Computed values

[GGA-PBE] Ge2HfO8Si (P-1, triclinic): mh* (harmonic average over directions) = 1.571 m₀
[r2SCAN+D3(BJ)] Mo3NbS8 (Pmm2, orthorhombic), shear strain of +1.5% between the [100] and [001] directions: mean nearest-neighbor separation = 2.405 angstrom, d_min(Mo–first shell) = 2.403 angstrom, longest Mo–X distance (X = first-shell neighbor) = 2.416 angstrom
[EAM (force field)] CoCuPt2 (R3m, rhombohedral): volume per atom = 13.2 Å^3/atom
[DFT-LDA] GeSiTa2 (Pmmm, orthorhombic), under 1.5 GPa pressure: density of states N(E) averaged over approximately EF ± 0.2 eV = 0.400 states/eV per atom, mean Fermi velocity ⟨vF⟩ = 8.338 10⁵ m/s
[PET-OMAD-S (machine-learned potential)] AsGa3NP (P3m1, trigonal): volume per atom = 17.8 Å^3/atom
[PET-MAD-S 1.6+D3(BJ) (machine-learned potential)] Ga4SSe2Te (P3m1, trigonal), -1.5% (0001) biaxial strain: volume per atom = 24.4 Å^3/atom
[MACE-MPA-0 (machine-learned potential)] LiHgAs3O6 (R3): minimum optical phonon frequency ω_min at the Γ point (imaginary modes negative) = 57.11 cm⁻¹
[PBE0] CdO8W2Zn (P2, monoclinic): theoretical bandgap energy = 5.02 eV